DFT results

Compound, Symmetry, Functional, Remark, Formation energy [eV/atom], measured
TaCoCuAl, Pmm2, r2SCAN, -, 0.0, -
Ge2BiSbTe5, Cm, WC, doubtful: it includes the strain energy of another functional's geometry, -0.1, -
Zr2NbB6, P6/mmm, HSE06, doubtful: it includes the strain energy of another functional's geometry, -1.0, -
K3Cd2Cl7, I4/mmm, r2SCAN, -, -1.8, -
Ag2CdSnBr6, R3, PET-MAD-S 1.6 (machine-learned potential), -, -0.8, -
alpha-RbN3, I4/mcm, RPA@r2SCAN, -, 0.0, formation enthalpy -0.29 kJ/mol
TaTi5C3, R3, MS0, doubtful: it includes the strain energy of another functional's geometry, -0.6, -
TaMoIr2, Cmmm, PBEsol, -, -0.5, -